DFT results

crystal	space group	method	orbital-resolved DOS at EF for Ba 5d (eV⁻¹ per Ba atom)	orbital-resolved DOS at EF for P 3p (eV⁻¹ per P atom)
Ba3P	R-3m	r2SCAN+rVV10	0.16	0.017